DFT results

When gaseous InCl2(NMe2)⁺ (doublet, cation of: dichloro(dimethylamido)indium) is calculated with ωB97X-D3(BJ), the r(In-Cl) (center to ligand) is 2.245 Å, the d(In–N) is 2.178 Å, the bond angle ∠(Cl–In–Cl) is 144 ° and the bond angle ∠(Cl–In–N) is 108 °.

We ran PBE0-D3(BJ)//ωB97X-D3(BJ) on the gas-phase dissociative ionization e⁻ + Me2NNH2 → CH3NNH2 + CH3⁺ + 2 e⁻ (parent molecule: 1,1-dimethylhydrazine) and found that its reaction threshold energy from thermochemistry at 0 K is 12.53 eV.

When the reaction Mo(CO)6 → Mo(CO)5* + CO on amorphous SiO2 with 4.1 F per nm² (1.45 nm² cell, gas at 10 Pa) is calculated with transition-state theory on r2SCAN+rVV10 (remark: this method missed its lab check on sticking probabilities; one patch of a glass that a learned potential made; the saddle may be that of another motion; the slab has a lower form), the log10(net TOF / s⁻¹) at 150 °C, without competing reactions is -11.1, the log10(net TOF / s⁻¹) at 250 °C, without competing reactions is -8.7, the log10(net TOF / s⁻¹) at 350 °C, without competing reactions is -7.1 and the log10(net TOF / s⁻¹) at 450 °C, without competing reactions is -6.0.

We ran scalar-relativistic MP2 on a single gas-phase pair of neutral As and Cs atoms (lowest state identified, atoms colliding head-on, vs. initial relative kinetic energy) (remark: not checked against measurements) and found that its classical turning point at 1 eV is 2.356 Å, its classical turning point at 3 eV is 2.084 Å, its classical turning point at 10 eV is 1.793 Å, its classical turning point at 30 eV is 1.516 Å, its classical turning point at 100 eV is 1.199 Å and its classical turning point at 300 eV is 0.925 Å.

When a single Co adatom on one layer of pseudomorphic Mo on Ru(0001) is calculated with transition-state theory on RPBE with r2SCAN+rVV10's prefactor (remark: not checked against measurements; functionals disagree on its spin; the added element's arrangement is assumed), the k_hop per path along the easiest direction (T = 25 °C) is 5.1e+08 s⁻¹, the k_hop per path along the easiest direction (T = 100 °C) is 3e+09 s⁻¹, the k_hop per path along the easiest direction (T = 250 °C) is 2.3e+10 s⁻¹ and the k_hop per path along the easiest direction (T = 400 °C) is 7e+10 s⁻¹.

When Pt_5 cluster on the clean distorted cubic TaN(100) surface (lowest-lying isomer found, unreacted with the support) is calculated with RPBE (remark: the same calculation in r2SCAN+rVV10 missed its lab check; rests on an intact structure that is metastable against reacting with the surface; a soft, vacancy-free slab, unlike the real crystal), the adatom detachment energy (one atom, final state an isolated adatom) is 0.77 eV and the energy required to break up into separate 3- and 2-atom clusters on the surface is 1.08 eV.

When a silicon dangling bond with three silicon neighbors after fluorine addition, close to the interface of Al2O3 with Si(001) (d = 0.9 Å into Si, interface 1: upper Si(001)/Al2O3) is calculated with HISS (remark: one site in one model; the site was built around H, so may be tight; a lower structure may be missing; the passivant also bonds to other atoms; not checked against measurements), the binding energy of F relative to a free F atom (positive if bound), charge state 0 before and after binding is 5.41 eV, the E_b vs. free F atom (E_F = E_V of Si, positive if bound) is 5.24 eV, the energy required to remove F as a free atom with E_F at the center of the Si bandgap is 5.41 eV and the dissociation energy to release a free F atom with the Fermi level at the CBM of Si (positive if bound) is 4.87 eV.

When one CO2 molecule in OSG network (SiCOH) of composition Si32C16O48H32 whose bridging units are 25% CH2 (at one cell's bottleneck, in a ring of 8 Si and 8 O atoms, centred 2.13 Å from the nearest atom of the undisturbed glass, closest contact O to H 2.10 Å, at the transition state) is calculated with r2SCAN+rVV10 (remark: the glass is a bond-switching model), the 7th largest harmonic wavenumber of the guest species with the host immobilized is 90 cm⁻¹ and the 8th largest harmonic wavenumber of the guest species with the host immobilized is 80 cm⁻¹.

We ran rev-vdW-DF2 in Quantum ESPRESSO on VASP's geometries on a parallel bilayer of ZrS2 on H-MoTe2 in AbA BcA stacking (bottom-up stacking notation, uppercase anions, strained into a commensurate 1×1 cell) (remark: not checked against measurements; rough, as the gap is nearly or fully closed) and found that its potential step (top vacuum minus bottom vacuum) is -430.8 mV.

When an In atom (bonded to 6 O; 2.71 Å from the defect) at interstitial H (charge +1; as a hydroxyl; nearest metals Zn at 2.2 Å, Zn at 2.5 Å, Zn at 2.5 Å, In at 2.7 Å and Zn at 3.1 Å) in non-crystalline In–Ga–Zn oxide with [In]:[Ga]:[Zn] = 1:1:2 is calculated with LAK on r2SCAN geometries (remark: such values missed their lab check, which had only other elements; a learned potential made the glass), the indium-115 quadrupolar coupling C_Q is -305 MHz.

We ran r²SCAN on a Ga atom (neighbours O at 1.81, 1.84 and 1.86 Å; nearest metal Zn at 2.86 Å; 3.67 Å from the defect) with the most spin in its sphere at an O vacancy holding one H (charge 0; as H on metal; the missing O was bonded to 1 In and 3 Zn; nearest metals Zn at 1.9 Å, Zn at 2.2 Å, In at 2.2 Å, Zn at 2.4 Å and Zn at 3.2 Å) in non-crystalline In–Ga–Zn oxide with [In]:[Ga]:[Zn] = 2:1:3 (remark: a learned potential made the glass; it may ionize in a larger cell; this form is never the stable one in HSE06) and found that its s-orbital spin population in the atom's PAW sphere is 0.079 electrons, its p spin population ρ_p inside the atom's PAW sphere is 0.088 electrons and its n_d↑ − n_d↓ in the atom's PAW sphere is 0.015 electrons.

When the gas-phase dissociation As(OEt)3⁺ → As(OEt)2 + OEt⁺ (rearranged) is calculated with ωB97M-V//ωB97X-D3(BJ) (remark: not checked against measurements), the dissociation energy (T = 0 K) is 0.81 eV.

We ran r2SCAN+rVV10//rev-vdW-DF2 on the dissociation of adsorbed CH2NH into adsorbed CH2N and H on Si/Ti-terminated C54 TiSi2(131) (a < b < c setting) (remark: not checked against measurements) and found that its surface reaction energy ΔE, each adsorbate in its own cell is -0.19 eV.

We ran ωB97M-V//ωB97X-D3(BJ) on the reaction GeH⁺(g) → Ge(g) + H⁺(g) (remark: not checked against measurements; an atom's spin-orbit lowering may be too small) and found that its dissociation energy (T = 0 K) is 8.58 eV.

When an O atom (bonded to 4 Zn; 3.05 Å from the defect) at interstitial H (charge -1; as H on metal; nearest metals Zn at 1.6 Å, Zn at 1.7 Å, Zn at 2.4 Å, Zn at 2.6 Å and Zn at 3.1 Å) in a-InZnO (In:Zn = 1:5) is calculated with LAK on r2SCAN geometries (remark: such values missed their lab check; a learned potential made the glass; usually not the lowest form at this charge; the sign means little, as η is near 1), the ¹⁷O C_Q is 2.05 MHz.

When the reaction O-H* + Ru(EtCp)(dmpd) → O-Ru(EtCp)* + Hdmpd (Ru(EtCp)(dmpd) = (2,4-dimethylpentadienyl)(ethylcyclopentadienyl)ruthenium) on Cu native-oxide surrogate, Cu2O(100) with 5.6 bridging OH per square nanometer (simulation cell cross-section 1.43 nm²) is calculated with r2SCAN+rVV10, the product-state length of the newly formed Ru–O bond is 1.96 Å.

When the gas-phase reaction SiH3(NH2) → SiH2 + NH3 is calculated with PBE0-D3(BJ) (remark: not checked against measurements), the reaction enthalpy ΔH_r at T = 298 K is 276.5 kJ mol⁻¹ and the molar reaction entropy Δ_rS_m at 298 K and 1 bar is 136 J/(mol K).

When Ir3/MoS2 monolayer, freestanding, with 1 in 16 top S atoms vacant (lowest-energy structure lying parallel to the surface) is calculated with r2SCAN+rVV10, the minimum intra-cluster Ir-Ir bond length is 2.42 Å, the min. distance to a surface sulfur atom is 2.32 Å, the q_B(cluster) is -0.05 e, the sum of the Hirshfeld spin moments of the cluster atoms is 0.9 μ_B and the metal–support adhesion energy of the whole cluster, with the free cluster held in its adsorbed shape (positive if bound) is 8.26 eV.

We ran DD-r2SCAN on a Mn-on-Si substitution in zinc-blende SiGe (F-43m) (chemically ordered alloy, total spin moment of 3 μ_B in the 0 charge state and 4 μ_B in the -1 charge state) (remark: may be a broken-symmetry spin state) and found that its generalised configuration coordinate offset ΔQ between the 0 and -1 charge states is 1.81 amu^½ Å and its max. atomic displacement, 0/-1 is 0.07 Å.

We ran PBEsol + Boltzmann transport with a constant relaxation time on Pd7Se2 (P2_1/c) (structure optimized with r2SCAN, axes chosen so that c > a > b) (remark: the same calculation in r2SCAN missed its lab check on Hall coefficients for a constant mean free path; the mean Hall coefficient's sign depends on the scattering that is assumed) and found that its direction-averaged ordinary low-field Hall coefficient R_H at 295 K (negative for electrons) is 2.17 ×10⁻¹⁰ m³/C.

When adsorbed AlF on the Al/Ni-terminated (110) surface of NiAl (cell cross-section 0.94 nm^2) is calculated with optB88-vdW//rev-vdW-DF2 (remark: not checked against measurements; lies above a mixture of thinner and denser layers in rev-vdW-DF2), the average adsorption energy per adsorbate at a coverage of 4.3 nm⁻² (negative if bound) is -2.10 eV, the average adsorption energy per adsorbate at a coverage of 6.4 nm⁻² (negative if bound) is -2.20 eV and the average adsorption energy per adsorbate at a coverage of 11.7 nm⁻² (negative if bound) is -2.15 eV.

When In- and Ta-codoped o-Hf0.5Zr0.5O2 (Pca2₁), In at 3.12% and Ta at 3.12% of the cation sublattice (fully relaxed, one Hf15Zr15InTaO64 special quasirandom structure (SQS), single-domain, x_1 along the long axis and x_3 along P, with P referenced to fluorite) is calculated with HSE06 (remark: not checked against measurements), the d33 is -1.7 pm/V, the d31 is -5.0 pm/V, the d32 is -1.7 pm/V, the d15 is -4.1 pm/V, the d24 is 6.1 pm/V and the d33,f (clamped film, along c) is -3.47 pm/V.

We ran r²SCAN on an O atom (of a hydroxyl; neighbours Zn at 2.02 Å (which has 4 O), In at 2.20 Å (6 O), In at 2.26 Å (6 O); H at 1.002 Å; 1.0 Å from the defect) at interstitial H (charge -1; as a hydroxyl; nearest metals Zn at 2.4 Å, Zn at 2.7 Å, In at 2.7 Å, In at 2.7 Å and In at 2.8 Å) in non-crystalline In–Ga–Zn oxide with [In]:[Ga]:[Zn] = 1:3:6 (remark: such values missed their lab check; a learned potential made the glass; metals trap two of the electrons, and in HSE06 such forms are almost never as stable as charge +1; includes a lasting rearrangement of the glass; the sign means little, as η is near 1) and found that its ¹⁷O C_Q is -4.15 MHz and its quadrupolar asymmetry parameter η_Q is 0.87.

When the elementary step Si2H6_ad → 2 SiH3_ad on Rh(111) with a Si precoverage of 9.9 × 10¹⁴ atoms/cm² (cell cross-section 1.01 nm^2) is calculated with harmonic transition-state theory on optB88-vdW//rev-vdW-DF2 (remark: the same calculation in rev-vdW-DF2 missed its lab check on clean surfaces' barriers), the decadic logarithm of the forward rate coefficient in s⁻¹ at 200 °C is 4.8, the decadic logarithm of the forward rate coefficient in s⁻¹ at 300 °C is 5.9, the decadic logarithm of the forward rate coefficient in s⁻¹ at 400 °C is 6.7, the log10(k_rev/s⁻¹) at 300 °C, per site at unit coverages is -4.0 and the log10 γ at 300 °C, γ = reaction probability per gas-surface collision is -5.3.

When a Si-on-Nb substitution in ζ-Nb2O5 is calculated with DD-RSH-CAM (remark: this method missed its lab check), the most positive thermodynamically stable charge state is 3 e and the lowest stable defect charge state is -1 e.

We ran ωB97M-V//ωB97X-D3(BJ) on the gas-phase dissociative ionization e⁻ + InMe(OMe)2 → In(OMe)2 + CH3⁺ + 2 e⁻ (remark: not checked against measurements) and found that its reaction threshold energy from thermochemistry at 0 K is 12.39 eV.

We ran r2SCAN+rVV10 on Nb adatom on free-standing graphene with a divacancy having 4 edge C atoms substituted by N (remark: not checked against measurements; leaving the opening costs more) and found that its trans-sheet penetration energy barrier measured from the as-landed position is 0.87 eV.

We ran rev-vdW-DF2 on an ordered monolayer of the thiol C2H6S (R-SH → RS* + ½ H2, R = ethyl) on bare Mo(110) (3.58 molecules per nm², 1 per cell) and found that its average number of bonds between adsorbate and surface, N_b is 3 per molecule and its mean bonding distance between sulfur in the molecule and molybdenum in the surface is 2.45 Å.

We ran rev-vdW-DF2 on r2SCAN+rVV10 geometries on one Kr atom in carbon-doped oxide (SiCOH) with two CH3 for every three Si (amorphous Si27C18O45H54 model) (closest guest–host pair Kr···H at 2.72 Å, in one cell's bottleneck centred 1.78 Å from the nearest atom of the glass without the guest) (remark: not checked against measurements; the glass is a bond-switching model; one of the path's saddles is unconfirmed, so the barrier may be too low) and found that its E_TS − E_gas for permeation (TS: highest point of the easiest path through the glass, gas: free-gas reference state) is 0.35 eV and its overall diffusion barrier along the optimal minimum-energy path (MEP) through the glass, referenced to the lowest-energy site is 0.56 eV.

When the reaction SiH4(g) → SiH3* + H* (dissociative adsorption) at the two atoms of one dimer (bare Si and bare Si) on clean Si(001)-(2×1) surface, ε_xx = ε_yy = −1.5% (periodic surface cell, 2.29 nm²) is calculated with rev-vdW-DF2//r2SCAN+rVV10 (remark: r2SCAN+rVV10 missed its lab check on barriers), the activation energy from the adsorbed state is 0.34 eV, the relative energy of the transition state (zero = separated reactants) is -0.03 eV and the reverse activation energy is 1.99 eV.

We ran PBEsol on HSE06 geometries on a Fe-on-Al substitution in α-Al2O3 (charge +1, spin 1, about C1 symmetry, nucleus: O with 3 Al at 1.88 to 2.01 Å and 1 Fe at 1.92 Å, 1.92 Å from the atom with the most spin) and found that its a_iso(¹⁷O) is -0.82 MHz, its electron–nuclear dipolar coupling constant T for ¹⁷O (A∥ = A_iso + 2T) is 2.49 MHz, its nuclear quadrupole coupling constant of ¹⁷O is -3.78 MHz and its spin density integrated over the atom's Voronoi cell is -0.004 electrons.

We ran ωB97M-V//ωB97X-D3(BJ) on gaseous Mo(NtBu)2H⁻ (triplet, anion of: bis(tert-butylimido)hydridomolybdenum) (remark: the singlet is spin-contaminated, so the true gap may differ much; a ground state's spin is unsure) and found that its singlet–triplet electronic energy gap (E_S − E_T) is 0.12 eV.